Calculated properties

formula & symmetry & system & theory & remark & resistivity at 300 K [μΩ cm] & observed \\
\hline
rock-salt zirconium nitride & - & +2.4% [001] uniaxial strain & GGA-PBEsol & - & 12.3 & unstrained ZrN (Fm-3m): resistivity 14 μΩ cm (ceramic, 293 K, sintered body) \\
TaNb$_2$HfN$_4$ & #25 & lattice fixed to that of TaNb$_2$VN$_4$ & GGA-PBEsol & - & 19.1 & - \\
Zr$_3$Nb$_3$N$_4$ & #155 & lattice fixed to that of Zr$_3$Mo$_3$N$_4$ & r²SCAN & - & 97.9 & - \\
Sr2PdGa3 & P-6m2 & - & GGA-PBEsol & - & 30.2 & - \\
TaRu$_5$ & #189 & - & r²SCAN & - & 32.8 & - \\
W$_2$TiAl & #131 & - & GGA-PBEsol & - & 67.5 & - \\
Sr$_2$Al$_3$Zn & #166 & - & r²SCAN & - & 21.7 & - \\
Hf$_2$Nb$_2$N$_3$ & #44 & lattice fixed to that of Hf$_2$W$_2$N$_3$ & GGA-PBEsol & - & 33.5 & - \\
La$_2$GaSi & #26 & - & GGA-PBEsol & - & 90.5 & - \\
Sc2S & P63mc & - & GGA-PBEsol & doubtful & 102.6 & - \\
Ru$_3$NiAl$_4$ & #47 & - & r²SCAN & - & 9.4 & - \\
TiRhGe & #194 & - & r²SCAN & - & 21.7 & - \\
Zr$_3$Sn & #59 & - & r²SCAN & - & 95.9 & - \\
Ti$_5$WIn$_2$ & #139 & - & GGA-PBEsol & - & 73.3 & - \\
TiRuAl$_5$ & #123 & - & GGA-PBEsol & - & 16.0 & - \\
ScTi2PdN & I4/mcm & - & GGA-PBEsol & - & 54.1 & - \\